Simulation summary

NbN (10-11) [P-6m2] on an Ag2BaS2 (0001) [P-3m1] substrate by r²SCAN+rVV10 with HSE06 band edges (remark: this method failed a lab check: a barrier's change between two metals on one substrate) => Schottky barrier Φ_n -0.0765 eV, Schottky barrier Φ_p 2.06 eV
ZnAl2O4 (001)–Co (0001) interface by r²SCAN+rVV10 with HSE06 band edges => Schottky barrier Φ_n 2.56 eV
anatase-structured TiO2 (001)–Cu (111) interface by r²SCAN+rVV10 with HSE06 band edges => Schottky barrier Φ_n 0.167 eV
interface between Zr5Ge3 and Ge (111) by r²SCAN with HSE06 band edges => Schottky barrier Φ_n 0.455 eV, Schottky barrier Φ_p 0.198 eV
KCl (001)–W (110) interface by r²SCAN+rVV10 with HSE06 band edges => Schottky barrier Φ_n 2.43 eV
Al (100) [Fm-3m] on a RuAs2 (101) [Pnnm] substrate by r²SCAN+rVV10 with HSE06 band edges (remark: this method failed a lab check: a barrier's change between two metals on one substrate) => Schottky barrier Φ_n 0.250 eV, Schottky barrier Φ_p 0.748 eV
TiC (100) [Fm-3m] on a CdS (110) [F-43m] substrate by r²SCAN+rVV10 with HSE06 band edges (remark: this method failed a lab check: a barrier's change between two metals on one substrate) => Schottky barrier Φ_n 0.849 eV, Schottky barrier Φ_p 1.26 eV
TbZn (110) [Pm-3m] on a Cs2PtC2 (10-10) [P-3m1] substrate, fit 2 by r²SCAN+rVV10 with HSE06 band edges (remark: this method failed a lab check: a barrier's change between two metals on one substrate; 4f levels left out) => Schottky barrier Φ_n 1.44 eV, Schottky barrier Φ_p 0.0704 eV